Within hybrid DFT (HSE06), K$_{2}$SnH$_{6}$ [P$\bar{3}$m1] is found to have a lowest optical phonon at the zone centre (negative if imaginary) of 86.90 cm⁻¹. RbVOBr$_{2}$Cl$_{2}$ [C2] was studied in DFT (r2SCAN), where its energy of formation equals -1.73 eV/atom. BaSr2CaS4 [P2/m] was studied in optB88-vdW (remark: doubtful), where its mean electron mass equals 0.41 m_e. Within OFR2, CdTe5 [P2/m] is found to have a theoretical band gap of 0.00 eV.